{"formula": "P-31m Ta2N(10-10) on F-43m ZnS(110)", "xc": "r²SCAN+rVV10", "remark": "this method failed a lab check: work of separation", "work of separation [J/m²]": 1.93}